Simulation summary

freestanding ZrO₂ membrane with (1̄11) faces and 6 cation layers, derived from the monoclinic P21/c polymorph, Zn-doped in the first subsurface cation layer, 1 Zn on Zr sites and 1 oxygen vacancy per 44 Å², unpassivated; r2SCAN+rVV10 (remark: not checked against measurements); Zn incorporation energy (source: wurtzite ZnO, sink: monoclinic ZrO₂): 1.625 eV per Zn; Δ(E_vac,near − E_vac,far) on doping (faces near to and far from the dopants): -0.02 eV
free-standing rutile (P42/mnm) SnO₂(110) slab with 6 cation layers, unpassivated slab, 2×1 in-plane supercell, 1 Zn in place of Sn and 1 missing O per 43 Å², dopants in the second cation plane; LDA on r2SCAN+rVV10 geometries (remark: not checked against measurements); solution energy (taking up wurtzite ZnO and giving off rutile SnO2): 2.161 eV per Zn; Δ(E_vac,near − E_vac,far) on doping (faces near to and far from the dopants): -0.05 eV
freestanding Hf₀.₅Zr₀.₅O₂ membrane with (001) faces and 6 cation layers, derived from the polar oIII polymorph (Pca2_1), polarization along c, alternating Hf and Zr planes, 1×2 surface cell, 2 × (OH⁻ on +P, H⁺ on −P), 1 Zn on Hf sites and 1 O vacancy per 53 Å² cell, dopants mid-film; PBEsol on r2SCAN+rVV10 geometries (remark: not checked against measurements; the doped film is only metastable; includes a rearrangement of a face); Zn incorporation energy (source: wurtzite ZnO, sink: monoclinic HfO₂): 1.122 eV per Zn